| Compound | Space group | Case | Method | Remark | Result |
|---|---|---|---|---|---|
| ScNbO4 | Cmmm | - | DFT (PBE) | - | formation energy -3.02 eV atom⁻¹ |
| HfS$_{2}$Te$_{2}$Zr | Pm | - | DFT (PBEsol) | - | density of electronic states g(E) within roughly 0.4 eV on either side of the Fermi level 0.233 states/eV per atom |
| Mg4S2TeSe | R3m | 1 + 1 superlattice | DFT (PBEsol) | - | formation energy -1.17 eV atom⁻¹ |
| NbO$_{8}$TaY$_{2}$ | P-1 | 2/2 SL | RPBE | - | harmonic mean of the directional hole effective masses 1.868 m₀ |
| Sn2Pb2S2SeTe | Pm | 2 + 2 superlattice | PET-OMat-S (machine-learned potential) | - | bulk modulus 27 GPa |
| InGaTe2 | - | sheet, two layers, parallel, Te over Te | PBE+D3 | doubtful | conduction band minimum below the vacuum level 4.11 eV |
| MoTe$_{2}$ (molybdenum ditelluride) | - | freestanding sheet, bilayer, 0° twist, Te at the hollow site | rev-vdW-DF2 | doubtful | ionization energy 5.02 eV |
| HfTiZr2N4 | Pmm2 | 1 + 1 superlattice | LDA (VWN) | - | calculated bandgap 0.00 eV |